Simulation summary

Q: What does MS-PBEl give for tetragonal ScCs₂I₅ (P4/mmm)?
A: The atomic volume is 56.3 Å³ per atom.

Q: What does MS0 give for W3Mo3Ni2 (P4mm)?
A: The N(E) within ~0.2 eV of E_F is 0.771 states/eV per atom.